Q: What does SevenNet-0 (machine-learned potential) give for rhombohedral RbIF$_6$ (space group R-3, No. 148)?
A: The formation energy is -1.92 eV per atom.

Q: What does AM05 give for orthorhombic TaWRu$_4$ (space group Cmmm, No. 65) (remark: doubtful: it includes the strain energy of another functional's geometry)?
A: The formation energy is 0.17 eV per atom.

Q: What does vdW-DF give for tetragonal CaGa$_4$ (space group I4/mmm, No. 139)?
A: The formation energy is -0.35 eV per atom.

Q: What does DFT-HSE06 give for tetragonal MoNb$_2$W$_3$ (space group P4/mmm, No. 123)?
A: The formation energy is -0.06 eV per atom.

Q: What does WC give for cubic V$_6$AlSn (space group Pm-3, No. 200) (remark: doubtful: it includes the strain energy of another functional's geometry)?
A: The formation energy is -0.10 eV per atom.

Task: estimate the DFT-PBEsol result for Mg2NBr (space group R3m).
Answer: formation energy -1.05 eV per atom

Task: estimate the DFT-PBEsol result for monoclinic Sc$_2$GeTe$_4$ (space group C2/m, No. 12).
Answer: formation energy -0.87 eV per atom

Task: estimate the r2SCAN+D3(BJ) result for trigonal HfSnS$_3$Te (space group P3m1, No. 156).
Answer: formation energy -1.06 eV per atom